Simulation summary

Within GGA-PBEsol, V<sub>O</sub><sup>0</sup> (1-fold site) in RuCu<sub>2</sub>O<sub>5</sub> (space group No. 12) (32 atoms/cell) is found to have a density of states within about 0.4 eV of the Fermi level of 0.576 states/eV per atom.
MnP-type PtSi was studied in SCAN, where its density of states within about 0.4 eV of the Fermi level equals 0.215 states/eV per atom.
Within DFT-LDA, AgCuAu<sub>2</sub>Sn<sub>2</sub> (space group No. 67) is found to have a density of states within about 0.4 eV of the Fermi level of 0.321 states/eV per atom.
Ti<sub>10</sub>PdSb<sub>5</sub> (space group No. 5) was studied in HSEsol, where its density of states within about 0.4 eV of the Fermi level equals 0.544 states/eV per atom.
NbMoSe4 (space group R3m) was studied in v2-sregTM, where its density of states within about 0.4 eV of the Fermi level equals 0.402 states/eV per atom.
HfCo<sub>5</sub> (space group No. 216) was studied in MGGAC, where its density of states within about 0.4 eV of the Fermi level equals 0.893 states/eV per atom, its spin polarisation near the Fermi level equals -54.63 % and its largest spin moment on one atom equals 1.922 μB.
Y substituting for Sc in UScS3 (space group Cmcm) (1 in 6) was studied in GGA-PBEsol, where its density of states within about 0.4 eV of the Fermi level equals 1.319 states/eV per atom, its spin polarisation near the Fermi level equals 79.42 %, its net spin moment of the cell equals 14.63 μB and its largest spin moment on one atom equals 2.031 μB.
V<sub>Mg</sub><sup>0</sup> (site 4 of 4) in Mg<sub>7</sub>In<sub>4</sub>Sn (space group No. 164) (48 atoms/cell) was studied in mBEEF, where its density of states within about 0.4 eV of the Fermi level equals 0.354 states/eV per atom.